Simulation summary

formula & system & method & remark & mean energy of the third-lowest majority-spin Ce f level in the conduction band (above the valence band edge) [eV] & bottom of the third-lowest majority-spin Ce f level in the conduction band (above the valence band edge) [eV] & top of the third-lowest majority-spin Ce f level in the conduction band (above the valence band edge) [eV] & filling of the third-lowest majority-spin Ce f level in the conduction band [%] & share on Ce of the third-lowest majority-spin Ce f level in the conduction band [%] \\
\hline
Ce-substituted R3m InGaZnO$_4$ (Ga-site fraction 6.25%, dopant density 7.7×10²⁰ cm⁻³) & crystalline, Ga and Zn in distinct layers, ordered neutral dopants, lattice constants fixed at pristine r2SCAN values, SOC neglected & r2SCAN meta-GGA & not checked against measurements; its carriers are neither clearly free nor bound & 4.24 & 4.24 & 4.25 & 0.0 & 97 \\
α-Ga2O3 (R-3c) with Ce on 6.25% of the Ga sites (2.6×10²¹ cm⁻³) & periodic array of neutral dopants, at the undoped r2SCAN lattice, no spin-orbit coupling & LAK on r2SCAN geometries & not checked against measurements; dopant states pin the Fermi level, so the carrier count is an estimate & 6.52 & 6.41 & 6.66 & 0.0 & 91 \\